Calculated properties

1. YTi7Si8O28 in C2: HSE06 calculated band gap 2.92 eV
2. ScNb$_2$O$_6$ in #14: r2SCAN formation energy -3.14 eV per atom
3. Nb$_5$In (11-1) surface in #12: r2SCAN surface energy 2.14 J/m²
4. Zn$_2$SnSiP$_4$ in #82, copper interstitial: the study of a defect (r2SCAN, against HSE06's band edges) defect's formation energy in mid-gap, under the growth that favours it 1.39 eV, interstitial's formation energy in mid-gap, from its element 1.39 eV